formula & symmetry & system & functional & remark & principal ²⁷Al hyperfine value (smallest in size) [MHz] & principal ²⁷Al hyperfine value (middle in size) [MHz] & principal ²⁷Al hyperfine value (largest in size) [MHz] \\
\hline
wurtzite AlN & - & Be_Al–Zr_Al pair, charge +1, spin 1/2, about C1 symmetry, nucleus: Al with 4 N at 1.87 to 1.90 Å, 1.89 Å from the atom with the most spin, the lower in isotropic coupling's size of 2 such & HSE06 hybrid DFT & the isotropic part lacks core polarization & -25.3 & -28.1 & -28.8 \\
alpha-Al2O3 & R-3c & point defect Rh_i, charge 0, spin 1/2, about C1 symmetry, nucleus: Al with 6 O at 1.85 to 1.97 Å, 3.99 Å from the atom with the most spin & HSE06 hybrid DFT & the isotropic part lacks core polarization & 13.8 & 14.0 & 17.9 \\
monoclinic ZrO2 & - & Al_Zr–V_O pair, charge +2, spin 1/2, on the O site with 3 Zr at a mean 2.09 Å, about C1 symmetry, nucleus: Al with 5 O at 1.85 to 1.91 Å, part of the defect, 1.86 Å from the atom with the most spin & HSE06 hybrid DFT & the isotropic part lacks core polarization & -26.4 & -29.9 & -30.6 \\
Si2N2O & Cmc2_1 & Al_Si–N_O pair, charge 0, spin 1, about C1 symmetry, nucleus: Al with 4 N at 1.78 to 1.88 Å, part of the defect, 1.88 Å from the atom with the most spin & HSE06 hybrid DFT & the isotropic part lacks core polarization & -17.6 & -21.0 & -21.1 \\
bixbyite In2O3 & Ia-3 & Al_In–Al_In pair, charge +1, spin 1/2, on the In site with 6 O at a mean 2.18 Å and the In site with 6 O at a mean 2.19 Å, about C1 symmetry, nucleus: Al with 5 O at 1.84 to 1.95 Å, part of the defect, 2.85 Å from the atom with the most spin & HSE06 hybrid DFT & the isotropic part lacks core polarization & -1.92 & -3.46 & -3.50 \\